Simulation summary

* MgO (magnesium oxide) [#225], sodium incorporated on the magnesium sublattice paired with the oxygen vacancy, most stable geometry for each charge state: hybrid DFT (HSE06) (remark: not checked against measurements) charge-state -1 relaxation volume, Fermi level pinned to the valence band edge 7.7 Å^3, relaxation volume at charge -1, Fermi level at the bottom of the conduction band -2.7 Å^3, (dE_f/dε_∥)_min over orientations, (001) biaxial strain, tension positive, q = -1, E_F = E_VBM -135 meV/%, maximum dE_f/dε over defect orientations for biaxial tensile strain in the (001) plane, q = -1, E_F at the VBM -96 meV/%, rate of change of the formation energy with uniaxial-stress tensile strain along [110], q = -1, Fermi energy at the valence band edge, lowest value over orientations -64 meV/%, maximum strain derivative of the defect formation energy over orientations, uniaxial tension along [110], charge state -1, Fermi level at the VBM -46 meV/%
* one Li atom on free-standing monolayer 1T-SnS2 with two S vacancies, one in each face and as close as they can be, at the transition state for passing through: r²SCAN+rVV10 magnitude of z relative to the sheet midplane 0.02 Å, Q_B(Li) 0.86 e, Li magnetic moment (Hirshfeld) 0.01 μ_B, net spin moment 1 μ_B, d_min(Li–S) 2.27 Å, d_min(Li–Sn) 2.53 Å
* bare Cu(111), reaction Hf(NMe2)4 → C8H23HfN4* + H* (by C-H scission; Hf(NMe2)4 = tetrakis(dimethylamido)hafnium) at a full inhibitor layer of butanethiol (bound by BuSH → C4H9S* + ½ H2; 6.1 per nm²), less one molecule per cell,, 1.48 nm² cell, gas at 10 Pa: transition-state theory on r²SCAN+rVV10 (remark: not checked against measurements; a higher saddle may lie on the way; with estimated vibrations) Arrhenius activation energy of the surface reaction starting from the adsorbed state at 250 °C 3.09 eV, log10 of the prefactor of the reaction from the adsorbed state in s⁻¹ at 250 °C 9.9, decadic logarithm of the rate coefficient in s⁻¹ for reaction out of the adsorbed state at 250 °C -19.9, log10 of the reaction probability at 250 °C -33.3
* xenon–tungsten neutral-atom pair in isolation, lowest-lying state found, unrestricted orbitals: scalar-relativistic CCSD(T) (remark: unlike r2SCAN's) number of spin-up minus spin-down electrons with the atoms 0.6 Å apart 2, number of spin-up minus spin-down electrons with the atoms 1.3 Å apart 0.00, number of spin-up minus spin-down electrons with the atoms 2.4 Å apart 4